DFT results

| formula | symmetry | system | theory | result |
|---|---|---|---|---|
| Mg2TiSnO6 | R3, rhombohedral | - | GGA-PBEsol | a 5.171 Å; lattice constant c 13.96 Å; mass per unit volume 4.794 g/cm^3; mean nearest-neighbour distance 1.974 Å |
| monoclinic BaBiO3 | C2/m, monoclinic | +2.4% equibiaxial strain in (010), other strain components zero | GGA-PBE | theoretical smallest direct gap 0.925 eV |